First-principles data

PET-MAD-S 1.6 (machine-learned potential) gives Ga4Sb3As (P-43m) an energy of formation of -0.3 eV per atom.
r2SCAN meta-GGA predicts that a 2D sheet of SnCdSe₂ (uniaxial strain of +0.75% parallel to the shortest primitive vector) (remark: doubtful) has an electron affinity of 4.0 eV.
vdW-DF gives Cd2SeTe (R-3m) a volume of 28 Å³ per atom.
PBE+D2 predicts that ordered Ga₀.₅Al₀.₅P₀.₅Sb₀.₅ (R3m) has a hole mass (harmonic mean over directions) of 0.151 m_e.
DFT-LDA gives a 2D sheet of Bi₅SbSeTe₈ (uniaxial strain of +1.5% parallel to the shortest primitive vector, no Poisson relaxation) a computed band gap of 0.6 eV.
DFT (PBEsol) gives In4P2AsSb (P-4m2) (+1.5% biaxial strain in the (001) plane, other dimensions held) a lowest optical phonon at the zone centre (negative if imaginary) of 38.44 cm⁻¹.
DFT (PBEsol) predicts that NiPt (Pm3̄m) (at p = 1.5 GPa) has a density of states within about 0.2 eV of the Fermi level of 1.646 states/eV per atom, a mean Fermi velocity of 3.220 10⁵ m/s and an enthalpy relative to the CuPt type structure of 34.28 meV/atom.
r2SCAN+rVV10 predicts that willemite-II silicon nitride ((001) biaxial strain, ε = +2%) (remark: doubtful) has a hole mass (harmonic mean over directions) of 1.337 m_e.